1. thallium uranium oxide Tl$_4$UO$_5$ (I4/m, no. 87): DFT (r2SCAN) density 9.59 g/cm³, energy above competing phases -9 meV/atom, cohesive energy 4.62 eV/atom
2. Zr$_4$Nb$_3$C$_3$N$_5$ (Cm, no. 8): DFT (r2SCAN) density 6.67 g/cm³, cohesive energy 7.25 eV/atom, states at Fermi level 0.17 per eV per atom
3. lithium tungsten oxide Li$_2$WO$_4$ (I$\bar{4}$2d, no. 122): DFT (r2SCAN) density 4.95 g/cm³, energy above competing phases 18 meV/atom, cohesive energy 5.62 eV/atom
4. Cs2Zn3S4 (Ibam): DFT (PBEsol) density 4.40 g/cm³ [observed: density = 4.22 g/cm³ (Cs2Mn3S4 type, directly measured density)]